Computed values

According to BLYP, a (1 1 1)-oriented surface of cubic rubidium hexaiodopalladate (12.8 Å slab) has a surface energy of 0.02 J m⁻².